Calculated properties

IrO adsorbed on Ir(100) was studied in rev-vdW-DF2 (remark: this method missed its lab check), where its formation energy w.r.t. Ir(s) + H2O(g) + H2(g) equals 0.25 eV.